Computed values

With r2SCAN-D4//ωB97X-D3(BJ), we obtain for the gas-phase ion-pair formation e⁻ + Ge(OH)(OtBu) → Ge(OtBu)⁺ + OH⁻ + e⁻ (remark: not checked against measurements) a thermodynamic energy threshold E_thr at 0 K of 9.03 eV.

Calculations on the gas-phase dissociative ionization e⁻ + BHEt2 → BEt2 + H⁺ + 2 e⁻ with ωB97M-V//ωB97X-D3(BJ) (remark: not checked against measurements) yield a thermodynamic energy threshold E_thr at 0 K of 17.90 eV.

With ωB97M-V//ωB97X-D3(BJ), we obtain for the gas-phase dissociative electron attachment e⁻ + InMe(NiPr2) → InMe + NiPr2⁻ (remark: not checked against measurements) a thermodynamic energy threshold E_thr at 0 K of 0.30 eV.

Calculations on the gas-phase dissociative electron attachment e⁻ + GeMe(NH2) → GeMe⁻ + NH2 with PBE0-D3(BJ)//ωB97X-D3(BJ) (remark: not checked against measurements) yield a thermodynamic energy threshold E_thr at 0 K of 2.84 eV.

Calculations on the gas-phase DEA reaction CF2ICF2I + e⁻ → CF2ICFI + F⁻ (parent molecule: tetrafluoro-1,2-diiodoethane) with PBE0-D3(BJ)//ωB97X-D3(BJ) (remark: not checked against measurements) yield a thermodynamic energy threshold E_thr at 0 K of 1.40 eV.

With CCSD(T)//ωB97X-D3(BJ), we obtain for e + RuO → Ru+ + O- + e (ion-pair production, gas phase) (remark: not checked against measurements; some of this molecule's thresholds have a large triples correction; includes a large, rough spin-orbit shift; an atom's spin-orbit lowering may be too small) a thermodynamic energy threshold E_thr at 0 K of 10.66 eV.

With CCSD(T)//ωB97X-D3(BJ), we obtain for the gas-phase dissociative electron attachment e⁻ + TeMe(CF3) → TeMe⁻ + CF3 (remark: not checked against measurements) a thermodynamic energy threshold E_thr at 0 K of 0.57 eV.

With B2GP-PLYP-D3(BJ)//ωB97X-D3(BJ), we obtain for the gas-phase dissociative ionization e⁻ + GaMe2(CH2tBu) → GaMe2⁺ + CH2tBu + 2 e⁻ (remark: not checked against measurements) a thermodynamic energy threshold E_thr at 0 K of 8.98 eV.

Calculations on the gas-phase ion-pair formation e⁻ + HNEtMe → NHEt⁺ (rearranged) + CH3⁻ + e⁻ (parent molecule: ethylmethylamine) with PBE0-D3(BJ)//ωB97X-D3(BJ) (remark: not checked against measurements) yield a thermodynamic energy threshold E_thr at 0 K of 8.78 eV.

With r2SCAN-D4//ωB97X-D3(BJ), we obtain for the gas-phase dissociative ionization e⁻ + Mo(O)H2 → Mo(O)H⁺ + H + 2 e⁻ (remark: not checked against measurements) a thermodynamic energy threshold E_thr at 0 K of 10.91 eV.

Calculations on the reaction MoOBr(g) + e⁻ → MoO⁻(g) + Br(g) with B2GP-PLYP-D3(BJ)//ωB97X-D3(BJ) (remark: not checked against measurements; a ground state's spin is unsure) yield a thermodynamic energy threshold E_thr at 0 K of 3.15 eV.

With B2GP-PLYP-D3(BJ)//ωB97X-D3(BJ), we obtain for the capture of a free electron by vapor-phase NbO(NH2) with dissociation to NbO⁻ + NH2 (remark: not checked against measurements; spin-contaminated) a thermodynamic energy threshold E_thr at 0 K of 2.62 eV.

Calculations on the gas-phase dissociative electron attachment e⁻ + TiCl2(OtBu) → TiCl(OtBu) + Cl⁻ with r2SCAN-D4//ωB97X-D3(BJ) (remark: not checked against measurements) yield a thermodynamic energy threshold E_thr at 0 K of 1.34 eV.

Calculations on electron-impact cracking of SiFBr3 gas to SiFBr2⁺ + Br + 2e⁻ with CCSD(T)//ωB97X-D3(BJ) (remark: not checked against measurements) yield a thermodynamic energy threshold E_thr at 0 K of 11.81 eV.

Calculations on the gas-phase dissociative electron attachment e⁻ + SnH(OMe)3 → SnH(OMe)2 + OCH3⁻ with ωB97M-V//ωB97X-D3(BJ) (remark: not checked against measurements) yield a thermodynamic energy threshold E_thr at 0 K of 1.76 eV.

With r2SCAN-D4//ωB97X-D3(BJ), we obtain for the gas-phase ion-pair formation e⁻ + P(NMe2) → P⁻ + NMe2⁺ + e⁻ (remark: not checked against measurements; a ground state's spin is unsure; the ion is taken intact, though it has a lower isomer) a thermodynamic energy threshold E_thr at 0 K of 10.51 eV.